At the DFT-LDA level, A-Gd2O3(0001) surface (17.3 Å film) shows an IP of 6.05 eV.